{"compound": "one Fe atom on unsupported monolayer h-BN with a hole formed by removing one N and its three neighbours, its 6 rim atoms each bonded to one H", "method": "r2SCAN+rVV10", "remark": "this method missed its lab check", "E_bind at the most favourable binding site, free-atom reference, positive when bound [eV]": 0.55, "ETS − E_free atom for penetration through the sheet [eV]": 0.19, "adsorption energy at the most stable site relative to bulk Fe, negative if more stable than the bulk [eV]": 4.33, "ETS for penetration vs. bulk Fe [eV]": 5.08, "lowest-energy-site energy with respect to an adatom on the pristine monolayer [eV]": -0.16, "transition-state energy of through-layer migration, adatom on the pristine layer as reference [eV]": 0.59}
{"compound": "bare TiN(100) surface", "system": "bis(ethylcyclopentadienyl)ruthenium adsorbed on a full inhibitor layer of benzenethiol (bound by PhSH → C6H5S* + ½ H2; 2.8 per nm²), less one molecule per cell,, supercell area of 1.78 nm²", "method": "optB88-vdW//r2SCAN+rVV10", "remark": "not checked against measurements; its electronic state is in doubt", "E_ads of the molecule (negative = bound) [eV]": -1.08}
{"compound": "CH3CH2CH2* dissociation to CH3CH2CH* + H* at the (0001) surface of cobalt", "method": "r2SCAN+rVV10//rev-vdW-DF2", "remark": "not checked against measurements", "reaction energy relative to isolated adsorbed species, without coadsorbate interactions [eV]": 0.08}
{"compound": "an adlayer of NH2 on Mo/Si-terminated tetragonal MoSi2(110)", "system": "1.25 nm² cell", "method": "RPBE//rev-vdW-DF2", "remark": "not checked against measurements; the surface itself rearranges", "average formation energy per adsorbate at a coverage of 11.2 nm⁻², relative to gas-phase NH3 and H2 [eV]": 0.22, "average formation energy per adsorbate at a coverage of 12.8 nm⁻², relative to gas-phase NH3 and H2 [eV]": 0.34, "average formation energy per adsorbate at a coverage of 14.4 nm⁻², relative to gas-phase NH3 and H2 [eV]": 0.59}
{"compound": "pristine surface of amorphous InGaZnO4", "system": "Cl atom (bonded to 2 Zn of the surface) of reacted Cl2 (split into Cl (on Zn) and Cl (on O and Zn)), surface coverage 0.86 nm⁻²", "method": "HSE06 ΔSCF on r2SCAN+rVV10 geometries", "remark": "not checked against measurements; one small patch, and a learned potential made the glass; other products may be lower", "Cl 2p3/2 core-level shift with respect to Cl bound to another Cl in gaseous Cl2 [eV]": -2.86}
{"compound": "bare Mo(110)", "system": "Si atom (bonded to 3 Cl and Si; one of 2 alike) of intact adsorbed Si2Cl6, coverage 0.89 per nm²", "method": "PBEsol ΔSCF on r2SCAN+rVV10 geometries", "remark": "not checked against measurements; at best metastable, as a reacted form is lower", "chemical shift of the silicon 2p3/2 binding energy relative to Si with 3 Cl and one Si as neighbours in Si2Cl6 vapour after adding the work function of the surface without adsorbate [eV]": -1.95}
{"compound": "Cl atom transfer from adsorbed SiClF3 to the Si-terminated Mo3Si(110) surface, leaving SiF3*", "method": "RPBE//rev-vdW-DF2", "TS energy vs. gas-phase reactant [eV]": 0.86}
{"compound": "β-Si3N4(0001) bearing 6.0 NH2 groups and 6.0 NH groups per nm²", "system": "reaction N-AlCl2* + NH3 → N-AlCl(NH2)* + HCl (co-reactant's ligand exchange; following N-H* + AlCl3 → N-AlCl2* + HCl; the grafted Al is bonded to one N and two NH2 of the surface), surface supercell of 1.50 nm²", "method": "HSE06-D3(BJ)//r2SCAN+rVV10", "remark": "r2SCAN+rVV10 missed its lab check on barriers", "activation energy from an intermediate [eV]": 0.81, "saddle-point energy relative to the separated reactants [eV]": 0.35, "reverse activation energy from an intermediate [eV]": 0.86, "overall activation energy, largest rise from any state to a later one, with desorption included [eV]": 1.80}
{"compound": "isolated neutral V–Pt diatomic system", "system": "lowest electronic state found, relative to the separated-atom limit", "method": "scalar-relativistic r2SCAN", "remark": "not checked against measurements", "interaction energy ΔE_int at 0.7 Å [eV]": 707.2, "interaction energy ΔE_int at 0.8 Å [eV]": 403.6, "interaction energy ΔE_int at 0.9 Å [eV]": 237.4}
{"compound": "gaseous GeHI3", "system": "name: triiodogermane", "method": "B2GP-PLYP-D3(BJ)//ωB97X-D3(BJ)", "remark": "not checked against measurements", "adiabatic ionisation energy to the rearranged cation [eV]": 9.09, "EA_adiab [eV]": 2.05}
{"compound": "single interstitial Li atom in a-Zr2Al2O7", "system": "total charge 0, sample mean over the set of cells", "method": "r2SCAN", "remark": "not checked against measurements; a learned potential made the glass; a lower path may be missing; charge or spin leaves the guest in some cells", "migration barrier over 10 Å from the lowest-energy site [eV]": 1.95}
{"compound": "wurtzite AlN with Ca on 8.33% of the cation sites and Si on 8.33% of the cation sites", "system": "stress-free, one quasi-random Al40Ca4Si4N48 cell", "method": "r2SCAN+rVV10", "average volume per cation [Å^3]": 21.50, "c/a ratio": 1.603, "average internal parameter u": 0.3816}
{"compound": "Co on N's site in free-standing monolayer h-BN", "method": "r2SCAN+rVV10", "remark": "depends on the cell's size; a lower bound, as the guest's own compounds aren't counted; not checked against measurements", "E_f(q = 0), B-rich, μ_Co = μ(hcp Co) [eV]": 5.25, "E_f(q = 0), N-rich, μ_Co = μ(hcp Co) [eV]": 7.94}
{"compound": "interstitial H in a stack of monoclinic HfO2(010) between TiN(001) electrodes with 7.5 more O per nm²", "system": "2.1 Å from the electrode's outer plane at interface 1, 9.4×10¹³ per cm²", "method": "PBEsol", "remark": "one site in one model; its own relaxation would lower it; not checked against measurements", "E_form (EF = electrode Fermi level, μ referenced to molecular H2) [eV]": -0.74}
{"compound": "gaseous CH3SiCl2SiCl2CH2", "method": "ωB97M-V//ωB97X-D3(BJ)", "remark": "not checked against measurements", "adiabatic ionisation energy to the rearranged cation [eV]": 5.64}
{"compound": "amorphous Ga-Zn oxide (Ga:Zn = 2:1)", "system": "metal with a share of the trapped electrons at an O vacancy (charge 0)", "method": "LAK ΔSCF on r2SCAN geometries", "remark": "not checked against measurements; a learned potential made the glass; some sites include a lasting rearrangement of the glass", "avg. ΔBE(Ga 2p) (11 Ga sites, vs. mean Ga BE of the defect-free film) [eV]": -0.61, "min. ΔBE(Ga 2p) (11 Ga sites, vs. mean Ga BE of the defect-free film) [eV]": -1.38, "Eb(Ga 2p, highest of 11 Ga sites) − Eb(Ga 2p, defect-free film mean) [eV]": -0.14, "1-sigma scatter of the Ga 2p core-electron binding energy shift (ΔCEBE) across 11 sites where the atom concerned is gallium [eV]": 0.44, "avg. ΔBE(Ga 2p) (8 sites bonded to 3 O, vs. mean Ga BE of the defect-free film) [eV]": -0.48, "avg. ΔBE(Ga 2p) (3 sites bonded to 4 O, vs. mean Ga BE of the defect-free film) [eV]": -0.95}